{"compound": "KRhS2", "space_group": "P-3m1", "method": "r2SCAN meta-GGA", "CBM effective mass [m_0]": 0.46}
{"compound": "CaZn3Al4", "space_group": "P4/mmm", "method": "PET-MAD-S 1.6 (machine-learned potential)", "elastic stiffness constant C44 [GPa]": 53.35, "Poisson's ratio (Hill)": 0.241, "longitudinal sound velocity vl (polycrystalline) [km/s]": 5.736, "transverse sound velocity vt of the polycrystalline aggregate [km/s]": 3.350, "θD^el [K]": 419.4}
{"compound": "Sc2CoPd", "space_group": "P4/mmm", "method": "DFT (PBEsol)", "softest optical mode frequency at q = 0 (negative if unstable) [cm^-1]": 122.0}
{"compound": "Ba2Ga2O5", "space_group": "C2/m", "method": "PET-OMAD-S (machine-learned potential)", "bulk modulus [GPa]": 96}
{"compound": "CsRbAu2Br2F4", "space_group": "Cm", "system": "on the lattice of CsRbAu2Cl2F4", "method": "r2SCAN meta-GGA", "computed Eg^dir [eV]": 1.191}
{"compound": "K2HgSiSe4", "space_group": "I-42m", "system": "+1.2% uniaxial strain along [001]", "method": "r2SCAN meta-GGA", "a [angstrom]": 8.011, "lattice parameter c [angstrom]": 6.941, "crystallographic density Dx [g cm⁻³]": 4.644, "avg. NN distance rNN [angstrom]": 2.616, "d_min(K–first shell) [angstrom]": 3.332, "d_max from K to its first coordination shell [angstrom]": 4.005}
{"compound": "Bi4SSeTe4", "space_group": "Cm", "method": "r²SCAN+D3(BJ)", "E_form [eV/atom]": -0.3}
{"compound": "In2Ga3AsBi4", "space_group": "R3m", "method": "PET-OMat-S+D3(BJ) (machine-learned potential)", "elastic stiffness constant C44 [GPa]": 15.52, "Poisson's ratio (Hill)": 0.314, "longitudinal sound velocity vl (polycrystalline) [km/s]": 3.043, "transverse sound velocity vt of the polycrystalline aggregate [km/s]": 1.584, "θD^el [K]": 164.9}
{"compound": "Y2GeBrCl", "space_group": "C2/m", "method": "r²SCAN+D3(BJ)", "highest zone-center phonon frequency of the computed cell [cm^-1]": 236.1, "ΔE_mix vs. P-3m1 Y2GeCl2 and P-3m1 Y2GeBr2 [meV atom⁻¹]": 0.818}
{"compound": "Pt5S3Se5Te2", "space_group": "P3m1", "system": "P = 6 GPa", "method": "r²SCAN+D3(BJ)", "atomic volume [Å^3/atom]": 19}
{"compound": "ordered Hg0.75Zn0.25Te", "space_group": "Amm2", "system": "P = 2 GPa", "method": "DFT (PBEsol)", "atomic volume [Å^3/atom]": 31}
{"compound": "Cu3Au-type CrPt3", "system": "under biaxial strain of -1.5% in the (001) plane", "method": "HSE06 hybrid DFT", "computed VBM–CBM gap [eV]": 0.0}